compound; symmetry; functional; permittivity at 633 nm (ε1); permittivity at 633 nm (ε2)
CaPt2Al3; C2/m; r²SCAN; -13; 11
LuPt2Si2; P4/nmm; r²SCAN; -1.7; 11
SrPt5Ge2; Immm; r²SCAN; -0.99; 21
LiNbPt6; P4/mmm; r²SCAN; 7.0; 34
CaPtZn2; Cmcm; r²SCAN; -13; 18
Eu2CdAs2; Cmc2_1; r²SCAN+rVV10; 11; 4.9
BaMg2Pb2; P4/nmm; r²SCAN; 10; 18
CaHf5N6; C2/m; r²SCAN; -10; 2.1
TaPt8Zn2; C2/m; r²SCAN; 0.51; 29
LaMg2InSn; Cmcm; r²SCAN; -9.2; 25
Sb3As; R-3m; r²SCAN+rVV10; -43; 10
LaNiAs; P6_3/mmc; r²SCAN; 6.8; 18
Ag5Ga; C2/m; r²SCAN; -17; 9.1
La4Bi2PSe; P2/m; r²SCAN+rVV10; 8.5; 7.1
Ca3MgAg4; P4/mmm; r²SCAN; -13; 6.5
Rh3S4; Fd-3m; r²SCAN; 7.6; 15
Y4Rh3Pd; P4/mmm; r²SCAN; -5.2; 9.3
ZrRhIn5; P4/mmm; r²SCAN; 4.5; 22
V4GaGeN2; P-6m2; r²SCAN; -0.50; 15
VRh6Zn; P4/mmm; r²SCAN; -22; 52
Y2RhAl4Ge2; I4/mmm; r²SCAN; 6.3; 15
L12 TaIr3; -; r²SCAN; 27; 24
Sc3Ir2CuAl3; P-62m; r²SCAN; -5.2; 24
CaPd2Ge; Cmcm; r²SCAN; -5.8; 16